* ordered Hg₀.₄Zn₀.₆S (R3m), (11-20) face, 7.8 Å film: GGA-PBEsol surface formation energy 0.30 J m-2
* Ta₂C (R-3m), (11-20) face, 6.2 Å film: GGA-PBEsol surface formation energy 3.67 J m-2
* C49 HfSi₂, (001) face, 5.5 Å film: GGA-PBEsol surface formation energy 1.86 J m-2
* Ru₂Pt (Immm), (010) face, 9.6 Å film: SevenNet-l3i5 (machine-learned potential) surface formation energy 2.68 J m-2
* PtNiSi₂ (Pmn2₁), (010) face, 10.8 Å film: DFT-LDA (remark: doubtful: it includes the strain energy of another functional's geometry) surface formation energy 2.29 J m-2
* β-Ga₂O₃ (C2/m), (100) face, 11.9 Å film: SevenNet-0 (machine-learned potential) surface formation energy 0.45 J m-2
* GaAlO₃ (R3c), (11-20) face, 4.9 Å film: PET-OMAD-S (machine-learned potential) surface formation energy 1.68 J m-2
* CrB-type YGe, (010) face, 16.1 Å film: GGA-PBE surface formation energy 0.95 J m-2